- near-interface Si dangling bond backed by three O, SiO2 on Si(110), 4.3 Å into the amorphous SiO2 from interface 2, total charge 0, reaction: Si• + H2 → Si-H + H: HSE06 (remark: one path at one site in one model; the reactants have a lower arrangement; the products have a lower arrangement; this method missed its lab check) reaction energy (final less initial state) 0.15 eV
- a Ga dangling bond (backed by three N) near the interface of SiO2 on GaN(1-100), 0.7 Å into the GaN from interface 2, total charge 0, reaction: Ga• + H2 → Ga-H + H: HISS (remark: one path at one site in one model; not checked against measurements) reaction energy (final less initial state) 1.08 eV